Computed values

Q: What does r2SCAN+rVV10 give for a surface Hf atom (bonded to 6 O, and to N of the adsorbate; 1.4 Å below the adsorbate-free surface's top heavy atom) beside intact adsorbed ZrCp(NMe2)3 on amorphous HfO2 with 6.7 OH groups/nm² (coverage 0.84 per nm²) (remark: one small patch, and a learned potential made the glass; a bond of the surface opens)?
A: The distance from Hf to its nearest bonded O neighbour is 2.06 Å, the d_max(Hf–O) is 2.29 Å and the interatomic distance of the Hf-N bond (substrate to adsorbate) is 2.34 Å.